| crystal | symmetry | case | theory | remark | specific surface energy [J m⁻²] |
|---|---|---|---|---|---|
| Hf₂GeN(112̄0) surface | No. 194 | 6.4 Å thick layer | r²SCAN | - | 1.7 |
| TaRh₂(101) surface | No. 141 | 7.6 Å thick layer | HSE | doubtful: it includes the strain energy of another functional's geometry | 2.9 |
| AgCu4 | I4/mmm | (110) surface, 7.5 Å film | GGA-PBEsol | - | 1.5 |
| GaAl₂PSb₂(100) surface | No. 44 | 6.3 Å thick layer | GGA-PBEsol | - | 0.7 |
| In₂Sn₇(101̄1) surface | No. 162 | 8.5 Å thick layer | vdW-DF-cx | doubtful: it includes the strain energy of another functional's geometry | 0.6 |
| CsKAgSb(110) surface | No. 40 | 5.1 Å thick layer | r²SCAN | - | 0.3 |
| TaPt₂(001) surface | No. 62 | 17.0 Å thick layer | HISS | doubtful: it includes the strain energy of another functional's geometry | 2.3 |
| RuCo4Ni | Amm2 | (010) surface, 3.8 Å film | r²SCAN | doubtful | 2.5 |
| RbMnVBr₆(112̄0) surface | No. 149 | 13.3 Å thick layer | r²SCAN | doubtful: the reference from which the result counts may be unsound | 0.1 |
| V₄W(112̄0) surface | No. 166 | 8.5 Å thick layer | GGA-PBEsol | - | 2.8 |
| Co2PtNi2 | C2/m | (001) surface, 4.0 Å film | r²SCAN | doubtful: it includes the strain energy of another functional's geometry | 2.5 |
| V4Rh4Co | I4/mmm | (001) surface, 3.6 Å film | GGA-PBEsol | - | 2.8 |
| K3InBr4 | I4/mmm | (100) surface, 16.3 Å film | BEEF-vdW | doubtful: it includes the strain energy of another functional's geometry | 0.1 |
| Rb₂CaSn₂Se₄(010) surface | No. 12 | 8.3 Å thick layer | BEEF-vdW | doubtful: it includes the strain energy of another functional's geometry | 0.3 |
| VNiGe(001) surface | No. 62 | 3.5 Å thick layer | OFR2 | doubtful: it includes the strain energy of another functional's geometry | 1.9 |
| AuTlS₂(100) surface | No. 127 | 3.7 Å thick layer | r²SCAN | - | 0.2 |